The reaction O-H* + MoCl5 → O-MoCl4* + HCl (first ligand exchange) on hydroxylated α-cristobalite SiO$_2$(101) with 4.9 single silanols per nm² (surface cell area 1.63 nm²) was studied in transition-state theory on r2SCAN+rVV10 (remark: this method missed its lab check on barriers), where its log10 of the rate constant of crossing the barrier in s⁻¹ (from the adsorbed state, 300 °C) equals 7.6 and its log10 of the rate constant of crossing the barrier in s⁻¹ (from the adsorbed state, 400 °C) equals 8.2.
the W-doped (11$\bar{2}$2)[1$\bar{1}$00] symmetric tilt GB in hcp Ru (lowest-energy site, one solute atom per 0.95 nm²) was studied in r2SCAN, where its shortest W-Ru distance from the solute equals 2.66 Å, its Bader charge of the W solute equals 0.89 e and its Voronoi volume of the W solute equals 14.4 Å³.
Within PBEsol on r2SCAN+rVV10 geometries, rutile TiO2 with 1 Zn for Ti and 2 interstitial H in 8 formula units (lowest arrangement found, stress-free, space group Cm, the ideal rutile cell's axes a ≤ b) (remark: this method missed its lab check) is found to have an optical permittivity along a of 6.30, an optical permittivity along b of 6.35 and an optical permittivity along c of 7.37.
Within r2SCAN + a Boltzmann size-effect model, body-centered cubic metallic lithium ((111)-oriented single crystal, current in the (111) plane at 90° to [10$\bar{1}$], completely diffuse boundary scattering at the surfaces) is found to have a thin-film resistivity at 295 K (5 nm thick) of 23.5 μΩ cm, a thin-film resistivity at 295 K (10 nm thick) of 17.1 μΩ cm and a thin-film resistivity at 295 K (20 nm thick) of 13.5 μΩ cm.
Within ωB97M-V//ωB97X-D3(BJ), the gas-phase dissociative electron attachment e⁻ + WO2Et2 → W(O)Et2⁻ (rearranged) + O (remark: not checked against measurements) is found to have a thermochemical threshold energy at 0 K of 5.21 eV.
Li on Zn's site in InGaZnO4 (P2/m) (Ga and Zn ordered in rows, charge 0, spin 1/2, about C1 symmetry, nucleus: O with 1 Li at 1.95 Å and 3 In at 2.13 to 2.14 Å, 2.84 Å from the atom with the most spin) was studied in r2SCAN on HSE06 geometries (remark: in a test radical the isotropic part was over 25% off the all-electron value), where its isotropic ¹⁷O hyperfine coupling a equals -8.34 MHz and its axial ¹⁷O hyperfine coupling b (A∥ = a + 2b) equals -8.90 MHz.
Within r2SCAN-D4//ωB97X-D3(BJ), gaseous RuCl2(OH)⁻ (quintet, anion of: dichloro(hydroxo)ruthenium) (remark: the singlet is spin-contaminated, so the true gap may differ much) is found to have an electronic energy of the singlet relative to the quintet of 0.59 eV.
Within HSE06-D3(BJ)//r2SCAN+rVV10, the etch step (*N)2(*NH)Si(NH2) + FNO(g) → (*N)2(*NH)SiF + NH2(NO)(g) (FNO replacing NH2) on β-phase Si$_3$N$_4$(0001) with mixed surface termination, 6.0 NH$_2$ plus 6.0 NH per nm² (surface unit cell of 1.50 nm²) (remark: not checked against measurements) is found to have an adsorption energy before reaction (negative if bound) of -0.18 eV, a reaction energy (from the separated reactants to the separated products) of -1.65 eV, a reaction energy (from the separated reactants to the adsorbed products, before desorption) of -2.16 eV and a desorption energy of the gaseous product of 0.50 eV.
bond scission in adsorbed CNH yielding CN* + H* on the Si/Ti-terminated (131) plane of the C54 polymorph of TiSi$_2$ (Miller indices for a < b < c) was studied in r2SCAN+rVV10//rev-vdW-DF2 (remark: not checked against measurements), where its reaction energy (each species adsorbed separately) equals 0.01 eV.
Within rev-vdW-DF2, SiN(CH$_3$)$_2$_ads + H_ads -> HN(CH$_3$)$_2$_ads + Si_ads on t-WSi$_2$(112) (Si-terminated) (remark: this method missed its lab check; the saddle is only one stage's, and another may be higher; DFT didn't follow the whole path) is found to have an activation barrier from the separately adsorbed reactants of 1.18 eV.
Within transition-state theory with Eckart tunneling on ωB97M-V//ωB97X-D3(BJ), the gas-phase reaction SiCl3(CH2CH2CH3) + Si(NH2)3 → SiCl2(CH2CH2CH3) + SiCl(NH2)3 (second reactant: a molecular model of a K centre, which is a threefold Si with an unpaired electron; surface modeled: silicon nitride) (remark: not checked against measurements) is found to have a log10 of the reaction probability per collision (100 °C, high-pressure limit) of -11.7, a log10 of the reaction probability per collision (200 °C, high-pressure limit) of -10.6, a log10 of the reaction probability per collision (300 °C, high-pressure limit) of -9.9 and a log10 of the reaction probability per collision (400 °C, high-pressure limit) of -9.3.
Within rev-vdW-DF2, subsurface carbon occupying an interstitial position in Al-terminated RuAl(100) (C: 1.4 at./nm², strongest-binding site 2.15–4.3 Å deep) is found to have a height of C above the clean surface's top atoms of -4.24 Å, a distance from C to the nearest Al of 1.92 Å, a distance from C to the nearest Ru of 2.04 Å and a Bader charge of C of -1.51 e.
rhombohedral LiNbO$_3$ (LN) (R3c) (LiNbO$_3$-type crystal, [0001] compressive loading, cell otherwise free to relax) was studied in r2SCAN (remark: past the first instability in r2SCAN), where its transverse strain (along [2-1-10], at 27% compressive strain) equals 5.3 %, its transverse strain (along [2-1-10], at 28% compressive strain) equals 5.2 %, its transverse strain (along [2-1-10], at 28.5% compressive strain) equals 5.2 %, its transverse strain (along [2-1-10], at 29% compressive strain) equals 5.2 %, its transverse strain (along [2-1-10], at 29.5% compressive strain) equals 5.1 % and its transverse strain (along [2-1-10], at 30% compressive strain) equals 5.1 %.
Within r2SCAN+rVV10, a 3-atom Au cluster on monolayer 1T-HfS2 (lowest form found, unreacted with the surface) (remark: this method missed its lab check; rests on an intact structure that is metastable against reacting with the surface) is found to have a binding energy per atom against isolated adatoms (positive if bound) of 0.99 eV and an energy to detach one atom as an isolated adatom of 1.51 eV.
H2S adsorbed on fluorinated α-Al2O3(0001), with 15.3 bridging F per nm² (coverage 0.73 per nm², intact) was studied in HSE06-D3//r2SCAN+rVV10 (remark: not checked against measurements), where its adsorption energy (negative if bound) equals -0.20 eV.
The etch step *WOCl3 + *Cl → WOCl4(g) (the W is an adatom, and takes Cl from the terrace) on W(110) with 3.5 Cl per nm² on its terrace (1.13 nm² cell) was studied in r2SCAN+rVV10 (remark: the saddle covers only part of the step; the saddle may be that of another motion), where its Bader charge of the reacting Cl atom at the transition state equals -0.57 e.
Within r2SCAN, an additional H atom in a-Ta$_{36}$Si$_{14}$N$_{50}$ (avg. over cells, w/o ZPE) (remark: not checked against measurements; a cell of the glass isn't fully settled; a learned potential made the glass) is found to have a solution energy at the most stable site (per atom, from H2 gas) of -0.55 eV.
Within HSE06+D3(BJ), an O vacancy with added F near the interface of amorphous HfO2 on monolayer MoS2 (1.1 Å into the a-HfO$_2$ from interface 1) (remark: one site in one model; the defect moves or rebonds away from this site; a lower structure may be missing; not checked against measurements) is found to have a passivation reaction energy (negative if exothermic) exchanging atoms with F2 molecules (Fermi level at mid-gap of monolayer MoS2) of -3.49 eV and a passivation reaction energy (negative if exothermic) from HF, releasing 1/2 H2 (Fermi level at mid-gap of monolayer MoS2) of -0.59 eV.
Within r2SCAN, an In atom (bonded to 4 O; 2.52 Å from the defect) at interstitial H (charge -1; as H on metal; nearest metals Ga at 1.6 Å, In at 2.5 Å, Zn at 3.3 Å, Zn at 3.3 Å and In at 3.3 Å) in a-InGaZnO (In:Ga:Zn = 2:2:1) (remark: not checked against measurements; a learned potential made the glass; usually not the lowest form at this charge; without the cell's charged background, about 0.2 eV higher per unit of positive charge; with the core hole its sign may differ) is found to have an initial-state In 1s binding-energy shift (relative to its element's mean in the defect-free film) of -0.07 eV and an initial-state In 1s binding-energy shift (relative to the same atom without the defect) of 0.04 eV.
Within r2SCAN, an O atom (bonded to 3 In; 2.60 Å from the defect) at interstitial H (charge -1; as H on metal; nearest metals In at 1.9 Å, In at 2.0 Å, In at 2.9 Å, In at 3.0 Å and In at 3.2 Å) in amorphous form of In$_2$O$_3$ (remark: such values missed their lab check; a learned potential made the glass; usually not the lowest form at this charge) is found to have a quadrupole coupling C_Q of ¹⁷O of 5.41 MHz and a field-gradient asymmetry η of 0.81.
Within scalar-relativistic LDA, an isolated pair of neutral B and Cr atoms (lowest electronic state found, relative to the separate atoms) (remark: not checked against measurements) is found to have an interaction energy (1.4 Å apart) of -0.445 eV, an interaction energy (1.5 Å apart) of -1.409 eV and an interaction energy (1.6 Å apart) of -1.879 eV.
Within harmonic transition-state theory on RPBE//rev-vdW-DF2, the reaction ZnCl* + H* → Zn* + HCl* on Co(0001) (remark: probably too high; only an estimate, as no saddle converged) is found to have a log10 of the forward rate constant in s⁻¹ (200 °C, per site at unit coverages) of -4.3, a log10 of the forward rate constant in s⁻¹ (300 °C, per site at unit coverages) of -0.9, a log10 of the forward rate constant in s⁻¹ (400 °C, per site at unit coverages) of 1.6 and a log10 of the backward rate constant in s⁻¹ (300 °C, per site at unit coverages) of 13.1.
Within DD-r2SCAN, the P$_{\mathrm{C}}$–Vac$_{\mathrm{C}}$ complex in 4H-silicon carbide (ground-state configuration in each charge state) (remark: its two charges lie on unlike sites or axes; not checked against measurements) is found to have a transition level above valence band (+1/-1) of 2.41 eV, a pressure coefficient of the transition level's height above the valence band (+1/-1) of 5 meV/GPa and a pressure coefficient of the transition level's depth below the conduction band (+1/-1) of -2 meV/GPa.
Within ωB97M-V/SMD//B3LYP-D4 with no outer waters, the [SnF$_2$(OH)$_3$(H$_2$O)]⁻ anion in water (octahedrally coordinated, singlet spin state) is found to have a HOMO energy of -10.703 eV, a LUMO energy (may be a diffuse state) of 0.377 eV, a continuum solvation energy of -328.9 kJ/mol and a dipole moment (about the center of mass) of 6.73 D.